First-principles data

At the PW91 level, the (110) surface plane of Ni3Sb2Sn2 (C2/m, No. 12) (11.4 Å thick) shows an E_surf of 0.93 J/m^2.
At the DFT-PBEsol level, the (100) surface plane of ordered Ga0.8Al0.2As (I-4, No. 82) (4.5 Å thick) shows an E_surf of 1.09 J/m^2.
At the DFT-PBE level, the (100) surface plane of Hg2S2TeZn (Imm2, No. 44) (8.6 Å thick) shows an E_surf of 0.15 J/m^2.
At the DFT-PBEsol level, the (100) surface plane of CGe2Pb2Sn (I-4m2, No. 119) (6.2 Å thick) shows an E_surf of 0.30 J/m^2.
According to rev-vdW-DF2, the (010) surface plane of ordered Hf0.5Ti0.5N (Pmmn, No. 59) (6.6 Å thick) (remark: doubtful: it includes the strain energy of another functional's geometry) has an E_surf of 1.86 J/m^2.
At the DFT-PBE level, the (11-20) surface of InGaNAs (R3m) (5.7 Å film) shows an E_surf of 0.65 J/m^2.
At the BLYP level, the (110) surface plane of CoHfW (Fmmm, No. 69) (8.5 Å thick) (remark: doubtful: it includes the strain energy of another functional's geometry) shows an E_surf of 2.01 J/m^2.
According to DFT-PBEsol, the (010) surface of thenardite (Na2SO4) (Fddd) (4.9 Å film) has an E_surf of 0.29 J/m^2.
At the rev-vdW-DF2 level, the (10-10) surface plane of NW (P63mc, No. 186) (5.1 Å thick) shows an E_surf of 1.51 J/m^2.
According to DFT-PBEsol, the (001) surface plane of Fe (Fm-3m, No. 225) (13.6 Å thick) (remark: doubtful) has an E_surf of 3.82 J/m^2. When Fe (bcc, Im-3m) is measured, the mean surface energy is 2.1 J/m².
At the WC level, the (11-20) surface of AlInO3 (R3c) (5.2 Å film) (remark: doubtful: it includes the strain energy of another functional's geometry) shows an E_surf of 1.38 J/m^2.
According to MEAM (force field), the (110) surface plane of Pd (7.0 Å thick) has an E_surf of 1.73 J/m^2. Experiment gives Pd (fcc, Fm-3m) a mean surface energy of 2.1 J/m².